When YHf4Mn5 in P4/mmm, #123 is calculated with r²SCAN (remark: doubtful: it includes the strain energy of another functional's geometry), the formation energy per atom is 0.07 eV atom⁻¹.
We ran r²SCAN on GaB5P6 in P3m1, #156 (biaxially strained by -3% in the (10-10) plane) and found that its lattice parameter c is 16.08 Å, its density is 3.504 g cm⁻³, its mean nearest-neighbour distance is 1.955 Å, its minimum first-shell distance around B is 1.913 Å, its maximum distance from B to its first-shell neighbors is 1.998 Å and its out-of-plane strain ε⊥ for the (10-10) orientation is 0.931 %.